DFT results

orthorhombic W2C, (010) surface, 9.1 Å thick by r2SCAN meta-GGA -> computed electronic band gap 0.00 eV; vs expt.: bulk W2C (orthorhombic, Pbcn): band gap 0 eV (metallic, no gap)